| formula | symmetry | method | remark | result |
|---|---|---|---|---|
| NbLaCa2O6 | C2/m, #12 | r²SCAN | - | harmonic average of the effective mass of holes over crystal directions 2.251 mₑ; highest phonon frequency at q = 0 for the cell used in the calculation 753.6 cm^-1 |
| SrAg2Se2 | P-3m1 | optB88-vdW | - | harmonic average of the effective mass of holes over crystal directions 0.194 mₑ |
| CuK4CsO2Se | P4/mmm, #123 | LDA+U | doubtful | harmonic average of the effective mass of holes over crystal directions 2.736 mₑ |
| Pb4BeSSe4 | R3m, #160 | r2SCAN+SOC | - | harmonic average of the effective mass of holes over crystal directions 0.562 mₑ |
| PbCaN2 | I-42d, #122 | mTASK | - | harmonic average of the effective mass of holes over crystal directions 1.570 mₑ |
| Sn2Pb3CdSe4Te2 | C2, #5 | HSE12s | - | harmonic average of the effective mass of holes over crystal directions 0.135 mₑ |
| HfZnCu2Se4 | I-4, #82 | LDA | - | harmonic average of the effective mass of holes over crystal directions 0.608 mₑ |
| ZnMg4Se2Te3 | R3m, #160 | LDA | - | harmonic average of the effective mass of holes over crystal directions 0.375 mₑ |
| ScLu3N2O3 | Cm, #8 | r2SCAN+D3(BJ)-ATM | - | harmonic average of the effective mass of holes over crystal directions 2.698 mₑ |
| AgCa2NaBr6 | R3, #146 | r²SCAN | doubtful | harmonic average of the effective mass of holes over crystal directions 3.466 mₑ |
| RbKS | P63/mmc, #194 | AM05 | - | harmonic average of the effective mass of holes over crystal directions 0.745 mₑ |
| NbTl2FrSe4 | I-42m, #121 | mBEEF | - | harmonic average of the effective mass of holes over crystal directions 0.724 mₑ |
| Zn2Cd4SeS3Te2 | C2, #5 | LDA | doubtful | harmonic average of the effective mass of holes over crystal directions 0.173 mₑ |
| Ti2HgBr4 | C2/m | BEEF-vdW | doubtful: the gap is so narrow that the bands may be inverted | harmonic average of the effective mass of holes over crystal directions 2.024 mₑ |
| Ag8SF6 | R-3, #148 | r²SCAN | - | harmonic average of the effective mass of holes over crystal directions 1.228 mₑ |
| AlIn3P3Sb | R3m, #160 | r²SCAN | - | harmonic average of the effective mass of holes over crystal directions 0.195 mₑ |
| FeCu2Cl4 | I-42m, #121 | HSE03 | - | harmonic average of the effective mass of holes over crystal directions 2.392 mₑ; largest local spin magnetic moment μ_spin 3.589 μB |
| Ga2InAg3O6 | C2/m, #12 | r²SCAN | doubtful | harmonic average of the effective mass of holes over crystal directions 0.743 mₑ |
| Ca4N2HI | R-3m, #166 | PBEsol | - | harmonic average of the effective mass of holes over crystal directions 0.543 mₑ; modulus of rigidity (Hill average) 38.32 GPa; E_Hill 93.32 GPa; C11 131.8 GPa; C12 36.27 GPa |
| Cu3Rb2KAs2 | R-3m, #166 | N12 | - | harmonic average of the effective mass of holes over crystal directions 1.059 mₑ |
| Zn6MgO7 | R3m, #160 | PBEsol | - | harmonic average of the effective mass of holes over crystal directions 0.528 mₑ; modulus of rigidity (Hill average) 40.57 GPa; E_Hill 111.0 GPa; C11 214.7 GPa; C12 113.1 GPa |
| CuAlTe2 | Pm | rev-vdW-DF2+U | doubtful | harmonic average of the effective mass of holes over crystal directions 0.300 mₑ |
| NaAlSeS | C2 | MS2 | - | harmonic average of the effective mass of holes over crystal directions 1.673 mₑ |
| BiIrZr | F-43m, #216 | r²SCAN | - | harmonic average of the effective mass of holes over crystal directions 0.174 mₑ; modulus of rigidity (Hill average) 62.91 GPa; E_Hill 165.1 GPa; C11 232.7 GPa; C12 103.3 GPa; C44 61.75 GPa |
| AlYF6 | Fm-3m, #225 | r²SCAN | doubtful | harmonic average of the effective mass of holes over crystal directions 3.873 mₑ |
| Sn2HfGeO8 | Cmm2, #35 | MGGAC | - | harmonic average of the effective mass of holes over crystal directions 1.608 mₑ |
| SiGeBi2Se6 | P31m, #157 | r2SCAN+D3(BJ) | - | harmonic average of the effective mass of holes over crystal directions 0.538 mₑ; highest phonon frequency at q = 0 for the cell used in the calculation 446.9 cm^-1; E_mix (ref. SiBiSe3 and GeBiSe3, both P-31m) -1.631 meV per atom |
| Zr3GeO8 | C2/m, #12 | r²SCAN | - | harmonic average of the effective mass of holes over crystal directions 2.079 mₑ |
| Mg2CaPAs | P3m1, #156 | WC | - | harmonic average of the effective mass of holes over crystal directions 0.290 mₑ |
| SnMoS4 | I-4, #82 | r²SCAN | doubtful: the gap is so narrow that the bands may be inverted | harmonic average of the effective mass of holes over crystal directions 0.300 mₑ |
| Ag2N2C2SO | Pm, #6 | r2SCAN+D3(BJ) | doubtful | harmonic average of the effective mass of holes over crystal directions 0.811 mₑ |
| Ag2LiSO4F | P-42m, #111 | HSE03+SOC | - | harmonic average of the effective mass of holes over crystal directions 1.288 mₑ; highest phonon frequency at q = 0 for the cell used in the calculation 1091 cm^-1 |